Simulation summary

Within DFT (PBEsol), Ta$_{3}$InC (space group #221) is found to have a density of states within about 0.2 eV of the Fermi level of 1.355 states/eV per atom, a shear modulus (Hill average) of 8.53 GPa, a Young's modulus (Hill average) of 25.26 GPa, an elastic constant C11 of 221.7 GPa, an elastic constant C12 of 209.9 GPa and an elastic constant C44 of 10.94 GPa.